Computed values

We ran PBEsol on Sn2Si3C4Ge [R3m, rhombohedral] (+1% biaxial strain in (0001), no Poisson relaxation) and found that its density of states within about 0.2 eV of the Fermi energy is 0.101 states/eV per atom, its energy difference ΔE with respect to the unstrained lattice is 2.846 meV/atom and its average of the two in-plane principal stresses (tension taken as positive) is 3.190 GPa. We ran LDA on In5Ga3Se6S2 [P3m1] and found that its effective mass of electrons is 0.07 m_0. We ran PBEsol on CaHgOS [P63mc, hexagonal] (+1.6% biaxial strain in (0001), no Poisson relaxation) and found that its energy difference ΔE with respect to the unstrained lattice is 4.756 meV/atom and its average of the two in-plane principal stresses (tension taken as positive) is 2.370 GPa. We ran PET-MAD-S 1.6 (machine-learned potential) on HfSiC2 [P3m1, trigonal] and found that its bulk modulus K is 169 GPa.